First-principles data

* TiWN<sub>2</sub> (titanium tungsten nitride) [R-3m], P = 6 GPa: DFT (r2SCAN) density of states within about 0.2 eV of the Fermi level 0.490 states/eV per atom, mean Fermi velocity 6.133 10⁵ m/s
* NaAuRe<sub>2</sub>O<sub>8</sub> (sodium gold rhenium oxide) [I-4]: DFT-PBEsol (remark: doubtful) hole mass (harmonic mean over directions) 3.038 m_e
* Mn2Ta2O7 [Fd-3m], spins alternating (001) planes: DFT-PBEsol magnetic moment 0.0 μB/atom
* TaNb2N3 [Cmcm], Cmcm order with 44% unlike pairs: DFT (LDA) density of states within about 0.4 eV of the Fermi level 0.201 states/eV per atom
* NaBiS<sub>2</sub> (sodium bismuth disulfide) [I4<sub>1</sub>/amd], -1.2% strain applied along the [100] axis: DFT (LDA) lattice constant c 11.46 Å, density 5.576 g/cm³, mean distance to the nearest neighbour 2.756 Å, shortest distance from S to its first shell of neighbours 2.756 Å, longest distance from S to its first shell of neighbours 2.954 Å, mean transverse strain 0.190 %
* Al<sub>2</sub>GaNP<sub>2</sub> [P3m1], P = 1.5 GPa: PET-OMAD-S+D3(BJ) (machine-learned potential) (remark: without LO-TO splitting) highest zone-center phonon 695 cm-1
* ZrGe<sub>2</sub>SiO<sub>8</sub> [P2/m]: DFT (r2SCAN) volume 10 Å³/atom
* intermetallic MnFe<sub>4</sub> [I4/mmm], (001) biaxial strain, ε = -2%: DFT-PBE (remark: doubtful) volume 10 Å³/atom
* TlBiO<sub>3</sub> (thallium bismuth oxide) [Pm-3m]: DFT-PBEsol density of states within about 0.2 eV of the Fermi level 0.398 states/eV per atom, shear modulus (Hill average) 56.62 GPa, Young's modulus (Hill average) 145.5 GPa, elastic constant C11 213.1 GPa, elastic constant C12 62.36 GPa, elastic constant C44 46.69 GPa
* Pb<sub>6</sub>SeTe<sub>5</sub> [P-3m1], +2% uniaxial deformation along [11-20], cell otherwise fixed: DFT-PBEsol (remark: doubtful) electron effective mass 0.12 m_e
* monoclinic aluminium chloride (AlCl3) [C2/m], (001) plane strained biaxially by +1.5%, remaining dimensions unchanged: PBE+D3(BJ) lowest optical phonon at the zone centre (negative if imaginary) 109.0 cm⁻¹, mean electronic relative permittivity 3.055, long-wavelength refractive index (mean over directions) 1.748 [observed: unstrained AlCl3 (C2/m): refractive index = 1.56 (at 589 nm)]
* PbSrTiSnO<sub>6</sub> [P4/mmm]: DFT-PBE volume 13 Å³/atom
* Mg<sub>4</sub>InNbO<sub>8</sub> (magnesium indium niobium oxide) [I-4]: SevenNet-l3i5 (machine-learned potential) elastic constant C44 41.59 GPa, Poisson's ratio (Hill average) 0.341, longitudinal speed of sound in a polycrystal 5.736 km/s, transverse speed of sound in a polycrystal 2.816 km/s, elastic Debye temperature 389.0 K
* intermetallic Au<sub>3</sub>Pd<sub>5</sub>Sn<sub>8</sub> [Pm]: DFT-PBE density of states within about 0.4 eV of the Fermi level 0.386 states/eV per atom
* intermetallic RhPd<sub>2</sub> [C2/m], -0.75% strain applied along the [100] axis: PET-MAD-S 1.6 (machine-learned potential) volume 14 Å³/atom
* intermetallic Pd<sub>3</sub>Hg [Pm-3m]: r2SCAN+rVV10 elastic constant C44 60.52 GPa, Poisson's ratio (Hill average) 0.398, longitudinal speed of sound in a polycrystal 3.998 km/s, transverse speed of sound in a polycrystal 1.648 km/s, elastic Debye temperature 220.3 K